{"compound": "gaseous (CH2SiH3)2", "system": "name: 1,4-disilabutane", "method": "ωB97X-D3(BJ)", "distance between bonded silicon and hydrogen atoms [Å]": 1.489, "distance between bonded carbon and silicon atoms [Å]": 1.875, "distance between bonded carbon and hydrogen atoms [Å]": 1.104, "distance between the C atoms [Å]": 1.541}
{"compound": "Si dangling bond (backed by three N) with added H near the interface of SiO2 on Si3N4", "system": "d_int = 6.8 Å (in a-Si₃N₄, from interface #1)", "method": "DFT-r2SCAN", "remark": "one site in one model; this method missed its lab check", "Si–H interatomic distance, q = 0 [Å]": 1.459, "harmonic-approximation Si-H stretch wavenumber ν̃ at q = 0 [cm⁻¹]": 2328, "anharmonic ν̃(Si–H) stretch, charge state 0 [cm⁻¹]": 2257, "harmonic vibrational frequency of the Si-D stretch, charge 0 [cm⁻¹]": 1675, "anharmonic fundamental Si–²H stretch wavenumber, charge state 0 [cm⁻¹]": 1638}
{"compound": "regular Si-Si bond with added H and NH2 near the interface of SiO2 on Si(001) (model 2)", "system": "located in Si, interface 1 at a distance of 1.9 Å", "method": "DFT-r2SCAN", "remark": "one site in one model; this method missed its lab check", "Si–H interatomic distance, q = 0 [Å]": 1.463, "harmonic-approximation Si-H stretch wavenumber ν̃ at q = 0 [cm⁻¹]": 2361, "anharmonic ν̃(Si–H) stretch, charge state 0 [cm⁻¹]": 2310, "harmonic vibrational frequency of the Si-D stretch, charge 0 [cm⁻¹]": 1699, "anharmonic fundamental Si–²H stretch wavenumber, charge state 0 [cm⁻¹]": 1672}
{"compound": "Si dangling bond (backed by two C and one N) with added H near the interface of nitrided SiO2 on 4H-SiC(11-20)", "system": "Δz = 0.7 Å into 4H-SiC from interface 1", "method": "DFT-r2SCAN", "remark": "one site in one model; this method missed its lab check", "Si–H interatomic distance, q = 0 [Å]": 1.479, "harmonic-approximation Si-H stretch wavenumber ν̃ at q = 0 [cm⁻¹]": 2238, "anharmonic ν̃(Si–H) stretch, charge state 0 [cm⁻¹]": 2173, "harmonic vibrational frequency of the Si-D stretch, charge 0 [cm⁻¹]": 1610, "anharmonic fundamental Si–²H stretch wavenumber, charge state 0 [cm⁻¹]": 1576}
{"compound": "O vacancy with added H and OH near the interface of amorphous SiO2 on amorphous InGaZnO4 (model 2)", "system": "d_int = 1.7 Å (in a-SiO₂, from interface #1)", "method": "DFT-r2SCAN", "remark": "one site in one model; this method missed its lab check", "Si–H interatomic distance, q = 0 [Å]": 1.456, "harmonic-approximation Si-H stretch wavenumber ν̃ at q = 0 [cm⁻¹]": 2372, "anharmonic ν̃(Si–H) stretch, charge state 0 [cm⁻¹]": 2310, "harmonic vibrational frequency of the Si-D stretch, charge 0 [cm⁻¹]": 1707, "anharmonic fundamental Si–²H stretch wavenumber, charge state 0 [cm⁻¹]": 1674}
{"compound": "Si dangling bond (backed by two N and one O) with added H near the interface of Si4O5N2 on Si(001)", "system": "d_int = 4.1 Å (in a-Si₄O₅N₂, from interface #1)", "method": "DFT-r2SCAN", "remark": "one site in one model; this method missed its lab check", "Si–H interatomic distance, q = 0 [Å]": 1.465, "harmonic-approximation Si-H stretch wavenumber ν̃ at q = 0 [cm⁻¹]": 2306, "anharmonic ν̃(Si–H) stretch, charge state 0 [cm⁻¹]": 2239, "harmonic vibrational frequency of the Si-D stretch, charge 0 [cm⁻¹]": 1659, "anharmonic fundamental Si–²H stretch wavenumber, charge state 0 [cm⁻¹]": 1624}
{"compound": "Si dangling bond (backed by two Si and one O) with added H near the interface of HfO2/SiO2 on Si(001)", "system": "0.6 Å inside the Si from interface 1, where its top (001) surface meets SiO₂", "method": "DFT-r2SCAN", "remark": "one site in one model; this method missed its lab check", "Si–H interatomic distance, q = 0 [Å]": 1.480, "harmonic-approximation Si-H stretch wavenumber ν̃ at q = 0 [cm⁻¹]": 2223, "anharmonic ν̃(Si–H) stretch, charge state 0 [cm⁻¹]": 2153, "harmonic vibrational frequency of the Si-D stretch, charge 0 [cm⁻¹]": 1599, "anharmonic fundamental Si–²H stretch wavenumber, charge state 0 [cm⁻¹]": 1563}